| compound | symmetry | case | functional | remark | incompressibility [GPa] |
|---|---|---|---|---|---|
| ZrW2HfC4 | C2/m | - | SevenNet-0 (machine-learned potential) | - | 311 |
| FeHf2Si2 | Immm | - | SevenNet-0 (machine-learned potential) | - | 167 |
| V-Ta compound VTa$_8$ | I4/mmm, No. 139 | cell parameters taken from VMo$_8$ | r2SCAN | - | 318 |
| Ca2YSe3 | P-3m1 | - | HISS | - | 62 |
| Fe-Co-Mn compound FeCo$_4$Mn | P6/mmm, No. 191 | - | PET-OMat-S (machine-learned potential) | doubtful: the cell is unstable against strain in DFT | 117 |
| Mg-Fe-Al compound Mg$_2$Fe$_3$Al | R$\bar{3}$m, No. 166 | - | PBEsol | - | 103 |
| Fe7Ni | Cmmm | - | EAM (force field) | - | 183 |
| Hf-Mn compound Hf$_7$Mn$_2$ | C2/m, No. 12 | - | PET-OMat-S (machine-learned potential) | - | 117 |
| ThRhAs (thorium rhodium arsenide) | F$\bar{4}$3m, No. 216 | - | PBEsol | - | 134 |
| Ba-Li-Ga compound BaLi$_2$Ga | R$\bar{3}$m, No. 166 | - | PET-OMAD-S (machine-learned potential) | - | 21 |
| AuSnSb (gold tin antimonide) | P3m1, No. 156 | - | SevenNet-l3i5 (machine-learned potential) | - | 55 |
| Ta-Cr-Mn compound Ta$_2$CrMn | Fm$\bar{3}$m, No. 225 | - | SevenNet-l3i5 (machine-learned potential) | - | 259 |